formula & symmetry & method & result \\
\hline
RhSn & P63/mmc & r2SCAN & average atomic basin volume of rhodium from Bader analysis 19.4 Å^3; average atomic basin volume of tin from Bader analysis 18.6 Å^3 \\
orthorhombic Rh$_{5}$IrAl$_{6}$ & Cmmm, #65 & r2SCAN & average atomic basin volume of rhodium from Bader analysis 21.1 Å^3; average atomic basin volume of iridium from Bader analysis 24.6 Å^3; average atomic basin volume of aluminum from Bader analysis 4.8 Å^3 \\
trigonal KAgGeF$_{6}$ & P312, #149 & r2SCAN & average atomic basin volume of potassium from Bader analysis 20.9 Å^3; average atomic basin volume of silver from Bader analysis 21.7 Å^3; average atomic basin volume of germanium from Bader analysis 5.4 Å^3; average atomic basin volume of fluorine from Bader analysis 15.9 Å^3 \\
monoclinic Mg$_{17}$RhAl$_{11}$ & Cm, #8 & r2SCAN & average atomic basin volume of magnesium from Bader analysis 7.9 Å^3; average atomic basin volume of rhodium from Bader analysis 47.3 Å^3; average atomic basin volume of aluminum from Bader analysis 34.3 Å^3 \\
HoH2 & Fm-3m & r2SCAN & average atomic basin volume of holmium from Bader analysis 16.4 Å^3; average atomic basin volume of hydrogen from Bader analysis 8.8 Å^3 \\
orthorhombic Ca$_{7}$InN$_{4}$ & Pbam, #55 & r2SCAN & average atomic basin volume of calcium from Bader analysis 14.9 Å^3; average atomic basin volume of indium from Bader analysis 57.8 Å^3; average atomic basin volume of nitrogen from Bader analysis 22.2 Å^3 \\
tetragonal Hf$_{3}$Pd$_{4}$Bi$_{2}$Sb$_{2}$ & I$\bar{4}$2m, #121 & r2SCAN & average atomic basin volume of hafnium from Bader analysis 15.4 Å^3; average atomic basin volume of palladium from Bader analysis 23.0 Å^3; average atomic basin volume of bismuth from Bader analysis 31.9 Å^3; average atomic basin volume of antimony from Bader analysis 27.6 Å^3 \\
cubic double perovskite Sr$_{2}$MgTeO$_{6}$ & - & r2SCAN & average atomic basin volume of strontium from Bader analysis 16.0 Å^3; average atomic basin volume of magnesium from Bader analysis 4.4 Å^3; average atomic basin volume of tellurium from Bader analysis 7.9 Å^3; average atomic basin volume of oxygen from Bader analysis 13.3 Å^3 \\
tetragonal AgHg$_{2}$GaTe$_{4}$ & I$\bar{4}$2m, #121 & r2SCAN+rVV10 & average atomic basin volume of silver from Bader analysis 25.6 Å^3; average atomic basin volume of mercury from Bader analysis 29.4 Å^3; average atomic basin volume of gallium from Bader analysis 18.4 Å^3; average atomic basin volume of tellurium from Bader analysis 39.1 Å^3 \\
CsCaCuH4 & P21/m & r2SCAN & average atomic basin volume of cesium from Bader analysis 38.1 Å^3; average atomic basin volume of calcium from Bader analysis 14.1 Å^3; average atomic basin volume of copper from Bader analysis 16.8 Å^3; average atomic basin volume of hydrogen from Bader analysis 11.4 Å^3 \\
triclinic C$_{2}$H$_{9}$N$_{4}$NaO$_{3}$S & P$\bar{1}$, #2 & r2SCAN+rVV10 & average atomic basin volume of sodium from Bader analysis 8.6 Å^3; average atomic basin volume of carbon from Bader analysis 8.2 Å^3; average atomic basin volume of oxygen from Bader analysis 20.2 Å^3; average atomic basin volume of nitrogen from Bader analysis 11.7 Å^3; average atomic basin volume of hydrogen from Bader analysis 3.5 Å^3; average atomic basin volume of sulfur from Bader analysis 29.3 Å^3 \\
YPtAuGa2 & P4/nmm & r2SCAN & average atomic basin volume of yttrium from Bader analysis 16.2 Å^3; average atomic basin volume of platinum from Bader analysis 26.2 Å^3; average atomic basin volume of gold from Bader analysis 23.6 Å^3; average atomic basin volume of gallium from Bader analysis 14.6 Å^3 \\
orthorhombic Ca$_{3}$Ni$_{2}$In$_{2}$ & Pbcm, #57 & r2SCAN & average atomic basin volume of calcium from Bader analysis 15.7 Å^3; average atomic basin volume of nickel from Bader analysis 23.8 Å^3; average atomic basin volume of indium from Bader analysis 35.3 Å^3 \\
orthorhombic Sr$_{2}$Pd$_{5}$Cu$_{5}$ & Pmmm, #47 & r2SCAN & average atomic basin volume of strontium from Bader analysis 17.4 Å^3; average atomic basin volume of palladium from Bader analysis 19.0 Å^3; average atomic basin volume of copper from Bader analysis 14.9 Å^3 \\
orthorhombic La$_{2}$Ag$_{3}$Au$_{4}$ & Fmmm, #69 & r2SCAN & average atomic basin volume of lanthanum from Bader analysis 21.4 Å^3; average atomic basin volume of silver from Bader analysis 19.4 Å^3; average atomic basin volume of gold from Bader analysis 23.4 Å^3 \\
monoclinic ZnIn$_{2}$Cl$_{4}$ & P2$_{1}$/m, #11 & r2SCAN+rVV10 & average atomic basin volume of zinc from Bader analysis 11.8 Å^3; average atomic basin volume of indium from Bader analysis 30.1 Å^3; average atomic basin volume of chlorine from Bader analysis 30.2 Å^3 \\
orthorhombic LaMg$_{5}$Pd$_{2}$ & Immm, #71 & r2SCAN & average atomic basin volume of lanthanum from Bader analysis 25.9 Å^3; average atomic basin volume of magnesium from Bader analysis 11.2 Å^3; average atomic basin volume of palladium from Bader analysis 47.4 Å^3 \\
rhombohedral SrScZn$_{17}$ & R3m, #160 & r2SCAN & average atomic basin volume of strontium from Bader analysis 17.5 Å^3; average atomic basin volume of scandium from Bader analysis 13.4 Å^3; average atomic basin volume of zinc from Bader analysis 15.7 Å^3 \\
tetragonal MgTiPt$_{2}$ & P4/mmm, #123 & r2SCAN & average atomic basin volume of magnesium from Bader analysis 5.2 Å^3; average atomic basin volume of titanium from Bader analysis 9.4 Å^3; average atomic basin volume of platinum from Bader analysis 23.6 Å^3 \\
triclinic K$_{6}$U$_{2}$Mo$_{4}$O$_{21}$ & P$\bar{1}$, #2 & r2SCAN & average atomic basin volume of potassium from Bader analysis 20.3 Å^3; average atomic basin volume of uranium from Bader analysis 14.4 Å^3; average atomic basin volume of molybdenum from Bader analysis 11.3 Å^3; average atomic basin volume of oxygen from Bader analysis 18.3 Å^3 \\
tetragonal SrLaAg$_{2}$ & P4/mmm, #123 & r2SCAN & average atomic basin volume of strontium from Bader analysis 22.1 Å^3; average atomic basin volume of lanthanum from Bader analysis 24.6 Å^3; average atomic basin volume of silver from Bader analysis 34.4 Å^3 \\
Zr2CoCu & P4/mmm & r2SCAN & average atomic basin volume of zirconium from Bader analysis 15.1 Å^3; average atomic basin volume of cobalt from Bader analysis 18.9 Å^3; average atomic basin volume of copper from Bader analysis 18.8 Å^3 \\
tetragonal Al₂Ni₄TaSc & P4/mmm & r2SCAN & average atomic basin volume of scandium from Bader analysis 9.9 Å^3; average atomic basin volume of tantalum from Bader analysis 13.4 Å^3; average atomic basin volume of nickel from Bader analysis 16.6 Å^3; average atomic basin volume of aluminum from Bader analysis 8.5 Å^3 \\
trigonal K$_{3}$SrMg$_{2}$Cl$_{9}$ & P$\bar{3}$m1, #164 & r2SCAN+rVV10 & average atomic basin volume of potassium from Bader analysis 23.5 Å^3; average atomic basin volume of strontium from Bader analysis 17.8 Å^3; average atomic basin volume of magnesium from Bader analysis 5.4 Å^3; average atomic basin volume of chlorine from Bader analysis 33.9 Å^3 \\